First-principles data

[DFT-HSE06] monoclinic Ca2Sn4BiSb3 (Pm, #6), at a pressure of 8 GPa: calculated electronic band gap = 0.00 eV
[DFT-HSE06] tetragonal NpPd2Si2 (I4/mmm, #139), +3.6% (110) biaxial strain, out-of-plane dimension fixed (remark: not the ground state; doubtful: the cell isn't fully relaxed): calculated electronic band gap = 0.00 eV
[HSE03] Mo2Co5Rh (Amm2), +3% biaxial strain in the (010) plane: calculated electronic band gap = 0.00 eV
[DFT (LDA)] monoclinic Zn2Pb2GeO8 (C2/m, #12): calculated electronic band gap = 0.31 eV